Simulation summary

free-standing (101) slab of tetragonal (P42/nmc) ZrO2 with 5 cation layers, Miller indices referred to a 3.6 × 3.6 × 5.2 Å cell, under +1.5% biaxial strain, clean surfaces by r2SCAN+rVV10 (remark: not checked against measurements) → in-plane σ_bulk parallel to the 7.30 Å cell edge at the same strain (σ > 0 in tension) 4.25 GPa, bulk stress σyy at the same strain (y in-plane and perpendicular to the 7.30 Å cell edge, tension positive) 2.24 GPa, magnitude of the in-plane shear component of the bulk stress tensor at the same strain (x along the 7.30 Å cell vector) 0.00 GPa